Q: What does r2SCAN give for P on N's site in β-Si3N4 [P63/m] (on the N site with 3 Si neighbours at a mean 1.74 Å, net spin 1 μB at charge -1 and 0 μB at charge -2, in a metastable form at charge -2) (remark: one charge is never the lowest (negative U); such values missed their lab check)?
A: The emission width at 0 K (hole capture at charge -2) is 0.75 eV.

Q: What does HISS give for a Ba substitutional on Hf (Ba_Hf) in monoclinic HfO2 [P2_1/c, monoclinic] (total spin moment of 1 μB in the -1 charge state and 0 μB in the -2 charge state) (remark: one charge is never the lowest (negative U); such values missed their lab check)?
A: The emission width at 0 K (electron capture at charge -1) is 0.59 eV.

Task: estimate the r2SCAN result for a Ni substitutional on Ga (Ni_Ga) in GaN (total spin moment of 3 μB in the 0 charge state and 2 μB in the -1 charge state) (remark: such values missed their lab check).
Answer: emission width at 0 K (hole capture at charge -1) 0.39 eV

Task: estimate the HISS result for interstitial Cd in diamond cubic Si [Fd-3m] (net spin 1 μB at charge +1 and 0 μB at charge 0, in a metastable form at charge 0) (remark: one charge is never the lowest (negative U); such values missed their lab check).
Answer: emission width at 0 K (electron capture at charge +1) 0.04 eV and emission width at 0 K (hole capture at charge 0) 0.04 eV

Q: What does HISS give for a Fe interstitial defect (Fe_i) in 4H-SiC [P6_3mc, hexagonal] (overall spin moment 3 μB when the defect charge is +1, 2 μB when it is 0, metastable arrangement when it is +1) (remark: such values missed their lab check)?
A: The emission width at 0 K (electron capture at charge +1) is 0.40 eV and the emission width at 0 K (hole capture at charge 0) is 0.42 eV.

Q: What does HISS give for a Na interstitial defect (Na_i) in alpha-quartz SiO2 (overall spin moment 1 μB when the defect charge is 0, 0 μB when it is -1, metastable arrangement when it is 0) (remark: one charge is never the lowest (negative U); such values missed their lab check)?
A: The emission width at 0 K (hole capture at charge -1) is 0.67 eV.